{"compound": "monoclinic Sr3Ga2P4", "space_group": "C2/c, No. 15", "system": "Mg_Ga", "method": "r²SCAN with HSE06 band edges", "(0/-1) charge transition level above the VBM [eV]": 0.02, "(0/-1) charge transition level below the CBM [eV]": 1.75}